Calculated properties

formula & symmetry & functional & absorption cross section per unit volume of a small sphere in water from 400 to 700 nm [μm²/μm³] & absorption cross section per unit volume of a small sphere in water from 700 to 1350 nm [μm²/μm³] \\
\hline
InMg$_{6}$Sn$_{2}$ & #71 & DFT (r2SCAN) & 6.7 & 2.8 \\
Sr2Pt3AgGe4 & P-4m2 & DFT (r2SCAN) & 30 & 5.4 \\
RhInGa3 & P1 & DFT (r2SCAN) & 14 & 3.8 \\
AgBi$_{2}$Se$_{4}$ & #12 & r2SCAN+rVV10 & 6.5 & 5.6 \\